r2SCAN+rVV10 run on Au(111) on ZrO2(−111) (baddeleyite structure) finished: interfacial separation = 2.08 Å
r2SCAN+rVV10 run on C2/c Nb2O5(100) on P63/mmc Na3P(0001) finished: work of separation = 0.783 J/m², shortest nearest-neighbour distance across the interface = 2.32 Å, dipole-induced potential shift at the interface = 1.78 eV
r2SCAN+rVV10 run on fcc Ag (110)/rhombohedral CuFeO₂ (01-12) interface finished: shortest nearest-neighbour distance across the interface = 2.28 Å, dipole-induced potential shift at the interface = -0.598 eV
r2SCAN+rVV10 run on body-centered tetragonal In (110)/α-V₂C (111) interface finished: work of separation = 2.75 J/m², shortest nearest-neighbour distance across the interface = 2.37 Å, contact potential difference Φ(In) − Φ(V₂C) = 0.353 eV